We ran DFT (LDA) on the (101) surface of V5Cr4Ni (space group P4/mmm) (5.7 Å film) and found that its electronic DOS in a window of about ±0.2 eV centered on the Fermi energy is 1.165 states/eV per atom.
We ran DFT-HSE06 on Rh11CdTa4 (space group Amm2) (closely spaced dopants) and found that its electronic DOS in a window of about ±0.4 eV centered on the Fermi energy is 0.372 states/eV per atom.
When the (010) surface plane of Al4AuPtBa2 (space group Amm2) (6.4 Å slab) is calculated with DFT-PBEsol, the electronic DOS in a window of about ±0.2 eV centered on the Fermi energy is 0.600 states/eV per atom.
When a neutral oxygen interstitial in CoPd2Cs2S4 (space group Fmmm) (36-atom supercell, referenced to the pure elements) is calculated with r²SCAN+rVV10 (remark: doubtful: it includes the strain energy of another functional's geometry), the E_f is -1.37 eV.
When the (100) surface plane of inverse perovskite Ba3GeO (space group Pnma) (15.1 Å slab) is calculated with DFT-PBEsol, the electron affinity (EA) is 1.66 eV.
We ran DFT-PBEsol on a (010)-cut slab of Zr2O (~8 Å thick, outermost Zr replaced by Sn) and found that its mean nearest-neighbor separation is 2.256 angstrom, its vertical distance between the top and bottom atoms is 7.592 angstrom and its nearest-neighbor distance between a substituted site and the rest of the film is 2.703 angstrom.
When Ag substituting for Ti in geikielite (MgTiO3) (space group R-3) (1 in 8) is calculated with DFT-r2SCAN, the unit-cell parameter a is 5.078 angstrom, the unit cell dimension c is 13.91 angstrom, the doped-site bond distance d_avg, averaged over the 6 nearest neighbours is 2.088 angstrom and the change in average atomic volume is 1.195 %.
We ran DFT-r2SCAN on Hf substituting for Ti in Mg2TiO4 (space group P4122) (1 in 4) and found that its unit-cell parameter a is 6.017 angstrom, its unit cell dimension c is 8.447 angstrom, its doped-site bond distance d_avg, averaged over the 6 nearest neighbours is 2.065 angstrom and its change in average atomic volume is 2.104 %.
When palladium at the copper position in Al3Cu2 (space group P-3m1) (1 out of 12) is calculated with DFT (LDA), the electronic DOS in a window of about ±0.4 eV centered on the Fermi energy is 0.269 states/eV per atom.
When ReCaBa2O6 (space group I4/m) is calculated with DFT-r2SCAN, the electronic DOS in a window of about ±0.4 eV centered on the Fermi energy is 0.473 states/eV per atom.
We ran DFT-PBEsol on InAgIrMg (space group F-43m) and found that its E_f is -0.19 eV per atom.
We ran DFT-PBEsol on the (11-20) surface plane of ZnCuBa2 (space group R3m) (6.7 Å slab) (remark: doubtful) and found that its electronic DOS in a window of about ±0.2 eV centered on the Fermi energy is 1.098 states/eV per atom.